* Sc2SnC (P63/mmc): DFT (r2SCAN) net moment 0.00 μB per atom